The band of the antisymmetric N-C stretch of CH3 bonded to N (3 modes per cell) at the reacting site after the step B-O-H* + Hf(NMe2)4 → B-O-Hf(NMe2)3* + HNMe2 (earlier: BCl3 binds at O-H and loses Cl as HCl, then H2O replaces the grafted group's Cl with OH, releasing HCl (twice)) on α-cristobalite SiO2(101) with 4.9 single silanols per nm² (1.6 nm² cell) was studied in r2SCAN+rVV10 (remark: such values missed their lab check in r2SCAN+rVV10; the product may have lower forms), where its harmonic wavenumber (intensity-weighted mean) equals 1162 cm-1 and its harmonic wavenumber with D in place of H equals 1156 cm-1.